manganese fluoride (MnF5) [Pnma] | r2SCAN+rVV10 | magnetic moment per atom 0.33 Bohr magnetons per atom
TaMo2O8 [Cm] | r2SCAN+U | magnetic moment per atom 0.00 Bohr magnetons per atom